According to WC, P_Al^{0} (next to 2 As and 2 P) in Al4As2PSb (space group No. 38) (relative to the pure elements, supercell of 32 atoms) (remark: doubtful: it includes the strain energy of another functional's geometry) has a formation energy of 2.64 eV.
At the HISS level, Se substituting for Cl in a sheet of ZrBrCl (25% Se) (remark: doubtful) shows a calculated widest gap near the Fermi level of 0.798 eV.